| formula | symmetry | system | method | remark | result |
|---|---|---|---|---|---|
| MoW₂Si₆ | C222, No. 21 | - | PET-OMAD-S (machine-learned potential) | - | atomic volume 13 Å³ per atom |
| SnGeSe2 | Pmc21 | sheet, 1 layer | HSEsol | doubtful | ionization potential (IP) 5.2 eV |